tetragonal As4 Ga2 Ge1 Zn1 [I-42m], carriers: both
functional: PBEsol, with HSE06's band energies
hole transport lifetime τ_tr: 130 fs
magnitude of the Seebeck coefficient at a hole concentration of 10¹⁸ cm⁻³ in that model: 360 μV/K
acoustic scattering fraction of the p-type resistivity ρ_ac/ρ (nearest 5%): 15 %
m*_DOS,h (HSE06 bands): 0.39 m0

zinc-blende GeSi [F-43m]
functional: PBEsol, with HSE06's band energies
hole transport lifetime τ_tr: 250 fs
hole mobility along the highest-mobility axis (full matrix elements): 1400 cm²/Vs
magnitude of the Seebeck coefficient at a hole concentration of 10¹⁸ cm⁻³ in that model: 340 μV/K
m*_DOS,h (HSE06 bands): 0.52 m0
weighted electron mobility μ(m*_DOS/m_e)^(3/2): 1100 cm²/Vs
weighted hole mobility μ(m*_DOS/m_e)^(3/2): 510 cm²/Vs

GeSi4O2S4 [I-4m2], carriers: both
functional: PBEsol, with HSE06's band energies
hole transport lifetime τ_tr: 14 fs
magnitude of the Seebeck coefficient at a hole concentration of 10¹⁸ cm⁻³ in that model: 500 μV/K
acoustic scattering fraction of the p-type resistivity ρ_ac/ρ (nearest 5%): 0.00 %
m*_DOS,h (HSE06 bands): 1.52 m0
ambipolar electron-hole mobility: 39 cm²/Vs

monoclinic Ag2 Cd1 S3 Si1 Te1 [Cm]
functional: PBEsol, with HSE06's band energies
hole transport lifetime τ_tr: 16 fs
hole mobility along the highest-mobility axis (full matrix elements): 56 cm²/Vs
magnitude of the Seebeck coefficient at a hole concentration of 10¹⁸ cm⁻³ in that model: 510 μV/K
m*_DOS,h (HSE06 bands): 1.50 m0
weighted hole mobility μ(m*_DOS/m_e)^(3/2): 59 cm²/Vs